r2SCAN+rVV10//rev-vdW-DF2 gives the reaction 2 NiCp2(g) + SiCl4(g) + 4 H2(g) → Ni2Si(s) + 4 CpH(g) + 4 HCl(g) (remark: this method missed its lab check, putting depositions too far uphill) an electronic energy of reaction of 0.46 eV, a free energy of reaction, ΔG$_{r}$, at 200 °C and a partial pressure of 1 bar for each gas of -0.32 eV, a free energy of reaction, ΔG$_{r}$, at 300 °C and a partial pressure of 1 bar for each gas of -0.54 eV and a free energy of reaction, ΔG$_{r}$, at 400 °C and a partial pressure of 1 bar for each gas of -0.74 eV.
B2GP-PLYP-D3(BJ)//ωB97X-D3(BJ) predicts that the gas-phase dissociative ionization e⁻ + GeCl2(OMe) → GeCl2 + OCH3⁺ (rearranged) + 2 e⁻ (remark: not checked against measurements) has a 0 K thermochemical limit for the reaction of 8.92 eV.
r2SCAN gives an O atom (bonded to 2 In and 1 Zn; 3.14 Å from the defect) at an O vacancy holding two H (charge 0; as two H on metals; the missing O was bonded to 4 In; nearest metals In at 2.1 Å, In at 2.2 Å, In at 2.2 Å, In at 2.3 Å and Zn at 3.5 Å) in In-Zn-O in the amorphous phase (In:Zn at. ratio 1:1) (remark: such values missed their lab check; a learned potential made the glass) a nuclear quadrupole coupling constant C_Q of ¹⁷O of 3.58 MHz and a quadrupolar asymmetry parameter η$_{Q}$ of 0.86.
r2SCAN gives the V$_{\mathrm{O}}$ defect in low quartz (SiO$_{2}$) (in the q = 0 charge state) (remark: such values missed their lab check; the frozen core may make Si's shifts 10 to 20% too large) a Si 2p XPS binding energy shift from the pristine host (initial-state approximation, one atom 1.2 Å away from the defect center) of -0.14 eV, a Si 2p XPS binding energy shift from the pristine host (initial-state approximation, one atom 1.4 Å away from the defect center) of -0.15 eV, a Si 2p XPS binding energy shift from the pristine host (initial-state approximation, one atom 3.4 Å away from the defect center) of -0.01 eV, a Si 2p XPS binding energy shift from the pristine host (initial-state approximation, one atom 3.5 Å away from the defect center) of -0.02 eV, a Si 2p XPS binding energy shift from the pristine host (initial-state approximation, one atom 3.9 Å away from the defect center) of 0.11 eV and a Si 2p XPS binding energy shift from the pristine host (initial-state approximation, one atom 4.0 Å away from the defect center) of 0.09 eV.
ωB97M-V/SMD//B3LYP-D4 predicts that F⁻-induced Si–N bond scission in the SiCN model cluster Si(NH$_{2}$)$_{3}$-N(CH$_{3}$)SiH$_{3}$ in water (3 additional explicit water molecules, 1 M etchant, associative mechanism) (remark: this method missed its lab check) has an electronic energy of the product complex relative to the isolated reactants of -68.1 kJ/mol.
rev-vdW-DF2 gives the Al-terminated θ-CuAl2(110) / one sheet of h-BN / Al-terminated θ-CuAl2(110) junction (listed bottom to top, matched 1:4:1 in surface cells, largest strain 2.2%, twist angles 28° then 28° between close-packed rows of neighbouring layers, using the sheet's zigzag rows) (remark: the same calculation in r2SCAN missed its lab check; an idealized interface) a work of adhesion (between the h-BN and the upper CuAl2) of 0.38 J/m².
r2SCAN predicts that a Zn atom (bonded to 4 O; 3.34 Å from the defect) at an O vacancy holding one H (charge +1; as H on metal; the missing O was bonded to 2 In, 1 Ga and 1 Zn; nearest metals Ga at 2.0 Å, In at 2.3 Å, Zn at 2.3 Å, In at 2.4 Å and Zn at 3.3 Å) in InGaZnO$_{4}$ in the amorphous phase (remark: not checked against measurements; a learned potential made the glass; without the cell's charged background, about 0.2 eV higher per unit of positive charge; with the core hole its sign may differ) has an initial-state contribution to the Zn 1s binding energy shift from the average over Zn atoms in the defect-free film of 0.12 eV and a Zn 1s binding energy shift in the initial-state approximation, relative to the same atom without the defect of 0.21 eV.
PBE0-D3(BJ)//ωB97X-D3(BJ) gives the gas-phase dissociative electron attachment e⁻ + Rh(acac)3 → Rh(acac)2⁻ + acac (acac: acetylacetonato) (remark: not checked against measurements) a 0 K thermochemical limit for the reaction of 1.44 eV.
PBE0-D3(BJ)//ωB97X-D3(BJ) gives the gas-phase dissociation AlF3(PMe3) → AlF3 + PMe3 (remark: not checked against measurements) a D_0 of 1.63 eV.
PBE0-D3(BJ)/SMD//B3LYP-D4 predicts that the aqueous cleavage of the Si-O bond of Si(OSiH3)2(CH3)-OSiH3 (a cluster model of a low-k organosilicate) by acetic acid (3 further explicit waters, etchant at 1 mol/L, an alternative to the lowest path found, associative path) (remark: this method missed its lab check) has a largest free energy barrier at 25 °C measured from the reactants or any preceding minimum of 102.5 kJ/mol.
B2GP-PLYP-D3(BJ)//ωB97X-D3(BJ) predicts that the gas-phase dissociative ionization e⁻ + SnH3(SMe) → SnH3⁺ + SMe + 2 e⁻ (remark: not checked against measurements) has a 0 K thermochemical limit for the reaction of 10.47 eV.
transition-state theory on r2SCAN+rVV10 gives tricarbonyl(cycloheptatriene)molybdenum adsorbed on a full inhibitor layer of (dimethylamino)trimethylsilane (bound by SiMe3(NMe2) + H* → SiC3H9* + C2H7N; 2.7 per nm²), less one molecule per cell, on a-Al$_{2}$O$_{3}$ with a surface OH coverage of 7.2 per nm² (A = 1.11 nm² per cell) (remark: not checked against measurements; one patch of a glass that a learned potential made; the slab has a lower form; with estimated vibrations) an activation energy for molecular desorption from the Arrhenius equation at 250 °C of 0.97 eV, a log10(ν$_{des}$ / s⁻¹) for desorption of the intact molecule at 250 °C of 19.9, a lg(k$_{des}$/s⁻¹), molecular desorption, T = 150 °C of 8.3, a lg(k$_{des}$/s⁻¹), molecular desorption, T = 250 °C of 10.5 and a lg(k$_{des}$/s⁻¹), molecular desorption, T = 350 °C of 12.0.
PBE0-D3(BJ)//ωB97X-D3(BJ) predicts that the gas-phase dissociative ionization e⁻ + GeMeBr → GeBr + CH3⁺ + 2 e⁻ (remark: not checked against measurements) has a 0 K thermochemical limit for the reaction of 12.62 eV.
transition-state theory with Eckart tunneling on ωB97M-V//ωB97X-D3(BJ) gives the gas-phase formation of ScCl$_{2}$I and SiH$_{2}$ClI from ScCl$_{3}$ and SiH$_{2}$I$_{2}$ via ligand exchange (remark: not checked against measurements) a log10 of the high-pressure-limit rate constant (cm³ molecule⁻¹ s⁻¹) at 100 °C of -17.3, a log10 of the high-pressure-limit rate constant (cm³ molecule⁻¹ s⁻¹) at 200 °C of -16.8, a log10 of the high-pressure-limit rate constant (cm³ molecule⁻¹ s⁻¹) at 300 °C of -16.5 and a log10 of the high-pressure-limit rate constant (cm³ molecule⁻¹ s⁻¹) at 400 °C of -16.3.
PBEsol predicts that bcc W Σ3 (111)[1$\bar{1}$0] symmetric tilt grain boundary containing Ni solute (solute concentration at the boundary of 1 atom/0.70 nm²) (remark: the same calculation in r2SCAN missed its lab check) has a solute segregation energy to the lowest-energy site from a substitutional site in bulk W (negative if bound) of -1.86 eV.
r2SCAN gives chlorine occupying aluminum sites at a Σ7 (321)/[$\bar{1}$11] symmetrical tilt boundary in RuAl with the CsCl structure (with 1.0 solute atoms per square nanometre) (remark: not checked against measurements) a segregation energy from the same sort of site in bulk RuAl (negative if bound) at the most stable site of -1.09 eV.
r2SCAN+rVV10 predicts that initially clean Mo(100) after adsorption of 7.6 F atoms per nm² (surface area of 0.79 nm² per cell) (remark: r2SCAN+rVV10's magnetism here may be an artefact) has a mean QTAIM (Bader) atomic charge in the starting surface, surface Mo subsequently bonded to 1 added F of -0.10 e, a mean atoms-in-molecules (AIM) Bader charge after the modification for surface Mo having 1 added F in its coordination shell of 0.32 e, an avg. Mo-Mo back bond length, surface before modification, intact bonds, surface Mo with 1 added F of 2.713 angstrom and a final mean length of surviving Mo–Mo back bonds at surface Mo coordinated by 1 added F of 2.829 angstrom.
r2SCAN+rVV10 gives the reaction [C4H9O3P]H* + MoCl5 → [C4H9O3P]MoCl4* + HCl at a full inhibitor layer of butylphosphonic acid (bound by BuPO3H2 + OH* → PC4H10O3* + H2O; 4.7 per nm²) on a-Ta$_{2}$O$_{5}$ with a surface OH coverage of 4.7 per nm² (A = 1.27 nm² per cell) (remark: not checked against measurements; one patch of a glass that a learned potential made; the slab has a lower form) an overall reaction energy, separated reactants to separated products of 1.39 eV.
transition-state theory on HSE06-D3(BJ)//r2SCAN+rVV10 predicts that the etch step (*Ge)2GeCl2 + Cl2(g) → (*Ge)GeCl3 + *GeCl (Cl2 breaking the Ge-Ge back bond; once the site has reacted with 1 Cl2) on Si0.5Ge0.5(100)-(2×1), with one Cl on each dimer atom (at a site where one Ge atom starts bonded to Cl at 2.14, Cl at 2.25, Ge at 2.43, Ge at 2.53 Å, 1.22 nm² cell) (remark: r2SCAN+rVV10 missed its lab check on barriers; a lower path may exist; includes the strain of a crowded layer; one random arrangement of the alloy) has a log10 of the reaction rate per free site (s⁻¹) from the gas at 1 Torr and 25 °C of -3.8, a log10 of the reaction rate per free site (s⁻¹) from the gas at 1 Torr and 250 °C of -1.1, a log10 of the reaction rate per free site (s⁻¹) from the gas at 1 Torr and 600 °C of 0.4, a log10 k (k in s⁻¹) at 25 °C, starting from the adsorbed state of 2.8 and a log10 k (k in s⁻¹) at 250 °C, starting from the adsorbed state of 6.5.
ωB97X-D3(BJ) predicts that gaseous Sr(allyl)⁺ (singlet, cation of: (allyl)strontium) has a Hirshfeld charge on Sr of 1.22 e and a net charge on the allyl group from Hirshfeld population analysis of -0.22 e.
scalar-relativistic PBE0 predicts that a pair of neutral V and Tc atoms in vacuum (lowest state found, impact parameter b = 0, vs. E$_{cm}$) (remark: not checked against measurements) has a r$_{min}$ at 1000 eV of 0.588 angstrom and a r$_{min}$ at 3000 eV of 0.406 angstrom.
r2SCAN+rVV10 predicts that one H2 molecule in organosilicate glass (SiCOH) with CH3/Si = 2/3 (Si$_{27}$C$_{18}$O$_{45}$H$_{54}$ model) (closest guest–host pair H···H at 2.38 Å, in one cell's bottleneck centred 2.01 Å from the nearest atom of the glass without the guest) (remark: the glass is a bond-switching model; the top is approximate, as no saddle converged) has a hop length of 3.3 angstrom, a net displacement of the most displaced host atom in the barrier-crossing event of 0.7 angstrom, a migration energy E$_{m}$ for that individual jump from its shallower side, computed with coarser settings of 0.01 eV and an E$_{m}$ of that single hop from its lower-energy site (coarser settings) of 0.06 eV.
rev-vdW-DF2 predicts that interstitial C inside the layer in free-standing monolayer 1T-HfS2 (remark: the same atoms are lower as another defect; not checked against measurements) has a formation energy when neutral (from graphite) of 3.90 eV.
HSE06 on r2SCAN+rVV10 geometries predicts that Sc-doped layered hexagonal AlN (50% of cation sites, layers held flat) (film constrained in plane to the (0001) net of the wurtzite phase, equibiaxial strain 0%, alloy modeled by one Al$_{24}$Sc$_{24}$N$_{48}$ SQS) (remark: not checked against measurements) has a valence band offset (this phase's VBM minus the wurtzite film's, aligned on the anions) of 0.98 eV and a conduction-band edge referenced to that of the wurtzite film, with anion-site alignment of -0.59 eV.